Calculated properties

crystal	space group	theory	result
Cu₂AgIn₃ intermetallic	Cmmm, No. 65	r²SCAN	calculated density 8.08 g/cm^3; decomposition energy ΔE_d (compound minus competing phases) 40 meV atom⁻¹; E_coh 3.00 eV per atom; N(E_F) 0.33 per eV per atom
HfTi₄Cu₈Al₃ intermetallic	Pm-3m, No. 221	GGA-PBEsol	calculated density 7.22 g/cm^3; decomposition energy ΔE_d (compound minus competing phases) 66 meV atom⁻¹; N(E_F) 0.63 per eV per atom